Calculated properties

We ran r²SCAN+rVV10 on the reaction O-H* + InMe2(dmp) → O-InMe(dmp)* + CH4 (first ligand exchange; dmp = 3-dimethylaminopropyl) on hydroxylated rutile SnO₂(110) with 4.7 terminal OH and 4.7 μ-OH per nm² (1.29 nm² cell) (remark: other bonds change too; sensitive to the slab's thickness) and found that its In-O bond length of the newly formed bond in the product is 2.18 Å.

When the reaction O-H* + InMe2(dmp) → O-InMe(dmp)* + CH4 (first ligand exchange; dmp = 3-dimethylaminopropyl) on hydroxylated wurtzite ZnO(0001) with 5.6×10¹⁴ cm⁻² bridging OH groups (1.08 nm² cell) is calculated with r²SCAN+rVV10 (remark: the polar slab has an unscreened field), the In-O bond length of the newly formed bond in the product is 2.10 Å.